Calculated properties

| Formula | Case | Theory | Electron affinity [eV] |
|---|---|---|---|
| HfSSe | sheet, +1% biaxial strain in its plane | GGA-PBEsol | 5.09 |